DFT results

According to PBEsol on HSE06 geometries, As on Si's site next to a vacancy of Si in diamond cubic Si [Fd-3m] (charge 0, spin 1/2, about Cs symmetry, nucleus: Si with 3 Si at 2.34 Å, with the most spin) (remark: the isotropic part lacks core polarization) has an isotropic ²⁹Si hyperfine coupling a of -241 MHz and an axial ²⁹Si hyperfine coupling b (A∥ = a + 2b) of -42.4 MHz.